Simulation summary

| Crystal | Symmetry | Case | experiment | Method | Remark | Result |
|---|---|---|---|---|---|---|
| Cd3B2Ge3C2 | No. 187 | - | - | LDA | doubtful: it includes the strain energy of another functional's geometry | ΔHf 0.94 eV atom⁻¹ |
| Zn3V2O8 | Cmce | +1.6% biaxial strain in the (100) plane | - | r2SCAN | - | longest O–X distance (X = first-shell neighbor) 2.203 angstrom; εzz (z normal to the (100) plane) -1.502 % |
| zincblende gallium(III) nitride | No. 216 | ε_[111] = +1%, uniaxial | - | GFN1-xTB (tight binding) | - | E_strained − E_unstrained 0.675 meV per atom; tension-positive uniaxial stress 1.690 GPa |
| PtZnGe2 | No. 164 | with the lattice vectors of PtZnSn2 | - | PBEsol+SOC | - | electronic DOS g(EF) 0.421 states/eV per atom; ⟨vF⟩ 6.771 10⁵ m/s |
| rocksalt rubidium bromide | - | uniaxial ε_[001] = -3%, ε⊥ = 0 | - | LDA | - | electron band mass 0.35 m0 |
| GaAl4P5 | R3m | +1% biaxial strain in the (0001) plane | - | PBEsol | - | electron band mass 0.33 m0 |
| MoWS2Te2 | - | ultrathin sheet | - | r²SCAN+rVV10 | doubtful | conduction band minimum below the vacuum level 3.22 eV |
| MgZnO2 | P3m1 | P3m1 order with 50% unlike pairs | - | PBE | - | unit-cell parameter a 3.300 angstrom; unit-cell parameter c 15.63 angstrom; ρ_calc 4.114 g/cc; average nearest-neighbor distance ⟨dNN⟩ 1.996 angstrom |
| ZrPtGe | No. 215 | - | - | PET-MAD-S 1.6 (machine-learned potential) | - | GH 29.72 GPa; Young's modulus (Voigt–Reuss–Hill average) 81.47 GPa; highest Γ-point phonon frequency of the simulation cell 263.5 cm⁻¹; configurational energy (F-43m ordering taken as zero) 403.4 meV per atom |
| Ir2NiAgAl4 | No. 65 | - | - | LDA | - | average volume per atom 13.3 Å3/atom |
| MnFeNi2P2 | No. 31 | (001) biaxial strain, ε = -1% | - | PBEsol | - | longest Mn–X distance (X = first-shell neighbor) 2.313 angstrom; εzz (z normal to the (001) plane) 0.912 % |
| rhombohedral BFO | No. 161 | ε_[1-100] = -2%, uniaxial | BiFeO3 (perovskite): saturation moment per atom = 0.01 μB (in a saturating field, 5 K, weak ferromagnetism of canted antiferromagnet, epitaxial film, SQUID magnetometry) | PBEsol | - | net magnetization 0.00 μB per atom |